Q: What does r2SCAN+rVV10 give for an In atom occupying a B lattice site in BBaBiS4 in P-1 (1 out of 6)?
A: The substitution energy is 1.0 eV.

Task: estimate the HSEsol result for the (11-20) facet of AlCuMg2 in P63/mmc (10.9 Å thick layer).
Answer: density of states within about 0.2 eV of the Fermi level 0.286 states/eV per atom

Task: estimate the DFT (r2SCAN) result for the (100) facet of Ag2SeTe2 in C2/m (13.8 Å thick layer).
Answer: density of states within about 0.2 eV of the Fermi level 0.412 states/eV per atom

Q: What does GAM give for a two-dimensional structure of S4Sb6Se2Te3 (remark: doubtful)?
A: The ionization potential is 4.8 eV.